Calculated properties

At the DFT-HSE06 level, the (010) surface of SrAgCrTe3 (P21/m) (6.3 Å film) shows a largest local spin magnetic moment μ_spin of 3.708 μ_B.